{"formula": "[Ru(SO₄)₂(OH)(H₂O)₃]²⁻(aq)", "case": "octahedral, doublet, ligand bound by 2 sulfuryl O; ligand, in any protonation state: sulfate", "xc": "ωB97M-V/SMD//B3LYP-D4 with no outer waters", "intrinsic atomic orbital charge on Ru [e]": 1.30, "mean intrinsic atomic orbital charge per SO4 ligand [e]": -1.53, "mean intrinsic atomic orbital charge per water ligand [e]": 0.09, "intrinsic atomic orbital charge on the hydroxide ligand [e]": -0.51, "intrinsic atomic orbital charge on the most positive H [e]": 0.434, "spin population on Ru": 0.86}
{"formula": "aqueous [Ru(C2H4NO2)2(H2O)2]", "case": "octahedral, singlet, ligand bound by 2 amine N and 2 carboxyl O; ligand, in any protonation state: glycinate", "xc": "ωB97M-V/SMD//B3LYP-D4 with no outer waters", "intrinsic atomic orbital charge on Ru [e]": 0.79, "mean intrinsic atomic orbital charge per glycinate ligand [e]": -0.54, "mean intrinsic atomic orbital charge per water ligand [e]": 0.14, "intrinsic atomic orbital charge on the most positive H [e]": 0.431}